Computed values

B2GP-PLYP-D3(BJ)//ωB97X-D3(BJ) predicts that the gas-phase dissociative electron attachment e⁻ + YMe2(OH) → YMe2⁻ + OH (remark: not checked against measurements) has a minimum energy thermochemically required for the reaction at 0 K of 4.50 eV.
transition-state theory on HSE06-D3(BJ)//r2SCAN+rVV10 gives the reaction SiHCl3(g) → SiHCl2* + Cl* (dissociative adsorption) at the two atoms of one dimer (bare Si and bare Si) on otherwise H-covered Si(001)-2×1, with one As atom just under the site (2.36 nm² cell) (remark: r2SCAN+rVV10 missed its lab check on barriers) a log10 of the surface reaction rate constant in s⁻¹, starting from the adsorbed state, at 800 °C of 10.2 and a log10 of the surface reaction rate constant in s⁻¹, starting from the adsorbed state, at 1000 °C of 10.3.
r²SCAN gives an O atom (bonded to 3 In and 1 Zn; 2.99 Å from the defect) at interstitial H (charge -1; as a hydroxyl; nearest metals Zn at 2.5 Å, In at 2.5 Å, In at 2.5 Å, In at 2.7 Å and Zn at 2.9 Å) in In-Ga-Zn oxide (amorphous, 4:2:3 metal atomic ratio) (remark: such values missed their lab check; a learned potential made the glass; it may ionize in a larger cell; metals trap two of the electrons, and in HSE06 such forms are almost never as stable as charge +1; the sign means little, as η is near 1) a NQCC C_Q for ¹⁷O of -2.25 MHz and an EFG asymmetry parameter η of 0.94.
ωB97X-D3(BJ) gives gaseous GaMeF⁻ (singlet, anion of: fluoro(methyl)gallium) a Hirshfeld charge on Ga of -0.15 e, a q$_{Hirshfeld}$(CH₃) of -0.40 e and a Hirshfeld charge on F of -0.45 e.
r2SCAN+rVV10 predicts that an adsorbed gold cluster of 2 atoms on clean TiN(100) (minimum-energy piled-up or vertical arrangement) has a min. d(Au–Au), intracluster of 2.48 Å, a minimum distance to surface N atoms of 2.08 Å, a total Bader charge of the cluster of -0.36 e, a cluster net spin magnetic moment from Hirshfeld analysis of 0.0 μB and an E$_{adh}$, frozen free-cluster reference (positive = bound) of 2.45 eV.
r²SCAN gives an O atom (bonded to 2 Ga and 1 Zn; 2.44 Å from the defect) at an O vacancy holding one H (charge -1; as H on metal; the missing O was bonded to 2 In and 2 Zn; nearest metals In at 1.7 Å, Zn at 1.8 Å, In at 2.1 Å, Zn at 2.3 Å and Ga at 3.4 Å) in InGaZnO$_4$ (amorphous, low density, 5.24 g/cm³) (remark: such values missed their lab check; a learned potential made the glass; it may ionize in a larger cell; metals trap two of the electrons, and in HSE06 such forms are almost never as stable as charge +1) a NQCC C_Q for ¹⁷O of 6.01 MHz and an EFG asymmetry parameter η of 0.39.
HSE06 on r2SCAN geometries predicts that an Zn atom inserted into amorphous TiO$_2$ (q = +2, E$_F$ = E$_g$/2 above the VBM, average of the lowest-energy sites of all cells) (remark: not checked against measurements; a learned potential made the glass) has a solution energy with a gas-phase Zn atom as reference of -4.14 eV.
r²SCAN predicts that arsenic-doped 4H-SiC (P6_3mc) containing 3.0×10²¹ cm⁻³ of substitutional As_Si (6.25% of that sublattice) (periodic array of neutral dopants, site beside 4 C (quasi-cubic), at the undoped r2SCAN lattice, site symmetry 3m) (remark: the same calculation in HSE06 missed its lab check; another form is close in energy, and other methods may prefer it) has a relative change in optical effective mass due to spin-orbit coupling for the undoped host with rigid bands at the same electron density of 0.0 %.
r²SCAN gives an In atom (bonded to 5 O; 2.47 Å from the defect) at an O vacancy holding two H (charge +2; as one H on metal and a hydroxyl; the missing O was bonded to 2 In and 2 Zn; nearest metals In at 2.0 Å, Zn at 2.2 Å, In at 2.4 Å, Zn at 2.7 Å and Zn at 3.1 Å) in In-Ga-Zn oxide (amorphous, 3:1:1 metal atomic ratio) (remark: such values missed their lab check, which had only other elements; a learned potential made the glass) a C_Q(¹¹⁵In) of -117 MHz and an EFG asymmetry parameter η of 0.14.
optB88-vdW//r2SCAN+rVV10 predicts that the reaction NH2* + BuSH → SBu* + NH3 (BuSH = butanethiol) on alpha-cristobalite SiO$_2$(101) with 4.9 surface NH$_2$ sites/nm² (lateral cell area: 1.63 nm²) (remark: r2SCAN+rVV10 missed its lab check on barriers; a higher saddle may lie on the way; the slab has a lower form; the surface is metastable, as it has a lower form) has a surface reaction barrier starting from the adsorbed state of 1.03 eV and a saddle-point energy relative to the isolated reactants of 0.23 eV.
PBEsol gives a Fe interstitial (Fe$_{i}$) in HfZrO$_4$ in Pc (ordered alloy, at the energy minimum of the migration path) (remark: a rival form or path lies close; the supercell may bias an open shell's anisotropy; not checked against measurements) a lowest principal elastic dipole moment at charge 0 (positive sign: defect expands the lattice) of 11.2 eV, an intermediate eigenvalue of the elastic dipole tensor in charge state 0 (positive for lattice expansion) of 12.6 eV and a largest principal value of the elastic dipole tensor in charge state 0 (positive for lattice expansion) of 14.9 eV.
transition-state theory on ωB97M(2)//PBE0-D3(BJ) predicts that the gas-phase reaction Si(OH)(OtBu)3 + HF → SiF(OH)(OtBu)2 + tBuOH (remark: not checked against measurements; the barrier from the reactants' complex may be much higher) has a decadic logarithm of the rate per molecule (s⁻¹) at T = 200 °C with 100 Pa of the co-reactant of -4.7, a decadic logarithm of the rate per molecule (s⁻¹) at T = 300 °C with 100 Pa of the co-reactant of -3.6 and a decadic logarithm of the rate per molecule (s⁻¹) at T = 400 °C with 100 Pa of the co-reactant of -2.8.
ωB97M-V//ωB97X-D3(BJ) gives the gas-phase dissociation ReO3H⁻ → ReO2H + O⁻ (remark: not checked against measurements; a ground state's spin is unsure) a dissociation energy at 0 K of 6.83 eV.
scalar-relativistic r2SCAN gives an isolated neutral K–Se atom pair (lowest-energy state found, separate α and β spatial orbitals) an expectation value of the total spin-squared operator S² at r = 0.5 Å of 3.76, an expectation value of the total spin-squared operator S² at r = 0.6 Å of 3.76, an expectation value of the total spin-squared operator S² at r = 0.7 Å of 3.76, an expectation value of the total spin-squared operator S² at r = 0.8 Å of 0.75, an expectation value of the total spin-squared operator S² at r = 0.9 Å of 0.75 and an expectation value of the total spin-squared operator S² at r = 1 Å of 0.75.
PBE0-D3(BJ)//ωB97X-D3(BJ) predicts that the gas-phase dissociative electron attachment e⁻ + Ti(C5Me5)(OMe)2 → Ti(OMe)2 + C5Me5⁻ (remark: not checked against measurements) has a minimum energy thermochemically required for the reaction at 0 K of 2.61 eV.
optB88-vdW//r2SCAN+rVV10 predicts that the reaction EtSH → SEt* + H* (by S-H scission, opening one of the surface's Si-N bonds; EtSH = ethanethiol) on amorphous Si$_3$N$_4$ with surface densities of 4.3 NH$_2$ and 4.3 NH per nm² (lateral cell area: 1.16 nm²) (remark: not checked against measurements; its edge-sharing tetrahedra may be unusually reactive; one patch of a glass that a learned potential made; the slab has a lower form) has a reaction energy with the products still adsorbed, referenced to the separated reactants of -0.61 eV.
B2GP-PLYP-D3(BJ)//ωB97X-D3(BJ) gives the gas-phase dissociative electron attachment e⁻ + AlCl2(NHMe) → AlCl(NHMe)⁻ + Cl (remark: not checked against measurements) a minimum energy thermochemically required for the reaction at 0 K of 3.41 eV.
r²SCAN gives polar orthorhombic (Pca21) ZrO2 with Sn on 12.5% of the cation sites (stress-free, one quasi-random Zr28Sn4O64 cell) (remark: not checked against measurements) an ε$_∞$ (mean) of 4.95.
collision-limit rate theory on PBE0-D3(BJ)//ωB97X-D3(BJ) gives the gas-phase ligand exchange ScBr3 + AlI3 → ScBr2I + AlBrI2 (remark: not checked against measurements; no saddle was found, and the real rate may be far lower; the pair may be trapped as a complex) an upper limit to log₁₀ k at 100 °C (high-pressure limit, k in cm³ molecule⁻¹ s⁻¹) of -9.9, an upper limit to log₁₀ k at 200 °C (high-pressure limit, k in cm³ molecule⁻¹ s⁻¹) of -9.8, an upper limit to log₁₀ k at 300 °C (high-pressure limit, k in cm³ molecule⁻¹ s⁻¹) of -9.8 and an upper limit to log₁₀ k at 400 °C (high-pressure limit, k in cm³ molecule⁻¹ s⁻¹) of -9.7.
B2GP-PLYP-D3(BJ)//ωB97X-D3(BJ) predicts that dissociative electron attachment to gas-phase SiH$_3$(CF$_3$) forming CF$_3$⁻ and SiH$_3$ (remark: not checked against measurements) has a minimum energy thermochemically required for the reaction at 0 K of 1.90 eV.
r2SCAN-D4//ωB97X-D3(BJ) predicts that the gas-phase dissociative ionization e⁻ + Ta(NtBu)(OH)3 → Ta(NtBu)(OH)2⁺ + OH + 2 e⁻ (remark: not checked against measurements) has a minimum energy thermochemically required for the reaction at 0 K of 12.21 eV.
r2SCAN + SOC + Boltzmann transport with a constant mean free path predicts that Nb2GaC MAX phase in P63/mmc (r2SCAN structure) (remark: the same calculation in r2SCAN missed its lab check; so anisotropic that a polycrystal's value can lie far from the mean) has a Hall carrier concentration n$_H$ at 295 K (from the magnitude of the mean R$_H$) of 28.2 ×10²² cm⁻³ and a μ$_H$(295 K) per nm of mean free path of 0.165 cm² V⁻¹ s⁻¹.
r2SCAN + transition-state theory with r2SCAN vibrations gives Rh2Si in Pnma (0.2 at.% excess Si) (remark: this method missed its lab check on diffusion in compounds; a lower path may exist) a local Arrhenius slope −k$_B$ ∂ln D/∂(1/T) at 300 °C for net-transport, non-tracer D of whole formula units along a of 2.05 eV, a log10[D$_f$.u. (cm² s⁻¹)] for net mass transport, not tracer diffusion, at 100 °C, ∥ a of -30.3, a log10[D$_f$.u. (cm² s⁻¹)] for net mass transport, not tracer diffusion, at 300 °C, ∥ a of -20.7, a log10[D$_f$.u. (cm² s⁻¹)] for net mass transport, not tracer diffusion, at 400 °C, ∥ a of -18.0, a frequency factor D$_0$ for net diffusion of complete formula units along [100], not tracer diffusion of 0.002 cm²/s and a V$_a$ of D$_f$.u. parallel to the a-axis (net-transport diffusivity of whole formula units, not tracer) of 0.89 atomic volumes.
a collision-limit estimate on r2SCAN-D4//PBE0-D3(BJ) gives the gas-phase reaction B(vinyl)3 → B(vinyl)2 + vinyl (remark: not checked against measurements) a log10 of the upper-bound first-order rate constant (s⁻¹) in the high-pressure limit at 200 °C of -23.8, a log10 of the upper-bound first-order rate constant (s⁻¹) in the high-pressure limit at 300 °C of -16.1 and a log10 of the upper-bound first-order rate constant (s⁻¹) in the high-pressure limit at 400 °C of -10.6.
r²SCAN gives an O vacancy with added 2 F near the interface of amorphous SiO2 on amorphous InGaZnO4 (3.1 Å into the amorphous InGaZnO4 from interface 2) (remark: one site in one model; a lower structure may be missing; not checked against measurements) an E$_{bind}$ (>0 if bound) with respect to 2 separate F_i at 5.1 Å inside a-InGaZnO$_4$, E$_F$ at the a-InGaZnO$_4$ valence-band maximum of 0.89 eV and a binding energy of 2 F atoms relative to separate interstitials 5.1 Å into amorphous InGaZnO$_4$ (positive if bound), Fermi level in the middle of the amorphous InGaZnO$_4$ band gap of 2.96 eV.
HSE06 on r2SCAN geometries gives an interstitial metal impurity, In, in hydrogenated amorphous Si with 10 at.% H (q = +3, E$_F$ = E$_g$/2 above the VBM, average of the lowest-energy sites of all cells) (remark: not checked against measurements; a learned potential made the glass; charge or spin leaves the guest in some cells) a solution energy with a gas-phase In atom as reference of -0.43 eV.
binary-encounter-Bethe (BEB) theory on Hartree-Fock orbitals with an ωB97M-V threshold gives gaseous TiCpBr2 (name: dibromo(cyclopentadienyl)titanium) (remark: not checked against measurements; Hartree-Fock's electronic state may differ from DFT's) a peak value of the total electron ionisation cross-section Q$_{ion}$ of 21.5 Å² and an electron energy at the ionization cross section maximum of 68 eV.
PBEsol + Landauer transport gives interstitial O at the Σ11 (113)[1-10] symmetric tilt grain boundary in L12 Al3Sc (0.9 solute atoms per nm²) (remark: the same calculation in r2SCAN missed its lab check on pure metals' clean boundaries; may not be converged) an added area-specific resistance vs. the undoped boundary of -0.010 fΩ m², a resistance-area product of 1.71 fΩ m², an average probability of electron reflection of 49.5 % and a Landauer conductance divided by cross-sectional area of 0.2901 ×10¹⁵ S/m².
HISS + transition-state theory with a kT/h prefactor gives a Ge dangling bond backed by two Si and one Ge near the interface of SiO$_2$ on relaxed Si$_{0.25}$Ge$_{0.75}$(001) (0.9 Å into the Si0.25Ge0.75 from interface 1, total charge 0, reaction: Ge• + H2 → Ge-H + H) (remark: one path at one site in one model; the released atom ends up bonded, not free; the same calculation in HSE06 missed its lab check) a log₁₀ of the forward reaction rate (s⁻¹) including zero-point energy at 125 °C of 2.8 and a log₁₀ of the forward reaction rate (s⁻¹) including zero-point energy at 400 °C of 7.2.
ωB97M-V//ωB97X-D3(BJ) gives gaseous (CF3CO)2O (name: trifluoroacetic anhydride) an O 2p AO contribution to the ionized MO (vertical ionization) of 76 %, a F 2p AO contribution to the ionized MO (vertical ionization) of 10 %, a C 2p AO contribution to the ionized MO (vertical ionization) of 8 %, a C 2s AO contribution to the ionized MO (vertical ionization) of 4 % and a hole-orbital RMS radius (vertical ionisation) of 2.0 Å.
r2SCAN+rVV10//rev-vdW-DF2 gives H$_2$* dissociation to 2 H* on Mo(110) pre-covered with 3.6 Br atoms/nm² (simulation cell of 1.12 nm² in the surface plane) (remark: not checked against measurements) a reaction energy with each species adsorbed separately of -1.14 eV.
optB88-vdW//rev-vdW-DF2 predicts that HCOOH* → COOH* + H* on Ru(10$\bar{1}$1) (remark: not checked against measurements) has a reaction energy with each species adsorbed separately of -0.70 eV.